* amorphous InGaZnO4 of low density (4.75 g/cm³), In atom (bonded to 5 O at 2.05 to 2.22 Å), defect-free, quenched sample 4: DFT (r2SCAN) (remark: such values missed their lab check, which had only other elements; a learned potential made the glass; the sign means little, as η is near 1) ¹¹⁵In NMR quadrupolar coupling parameter C_Q 93 MHz, asymmetry ηQ of the quadrupole coupling tensor 0.97
* amorphous SiO2 with 4.1 OH per nm², reaction O-H* + Ru(PhEt)(Et-chd) → O-Ru(PhEt)(Et-chd·H)* (Ru(PhEt)(Et-chd) = (1-ethyl-1,4-cyclohexadiene)(ethylbenzene)ruthenium) at a full inhibitor layer of butylphosphonic acid (bound by BuPO3H2 + OH* → PC4H10O3* + H2O; 3.4 per nm²), less one molecule per cell,, 1.45 nm² cell, gas at 10 Pa: transition-state theory on rev-vdW-DF2//r2SCAN+rVV10 (remark: not checked against measurements; a spectator ligand has slipped on or left its metal; an unconfirmed saddle; one patch of a glass that a learned potential made; the product can fall back, so it assumes a further step that takes 1 s; the slab has a lower form; with estimated vibrations) log10 of the net rate per site in s⁻¹ at 150 °C, ignoring competing reactions -31.3, log10 of the net rate per site in s⁻¹ at 250 °C, ignoring competing reactions -28.5, log10 of the net rate per site in s⁻¹ at 350 °C, ignoring competing reactions -26.5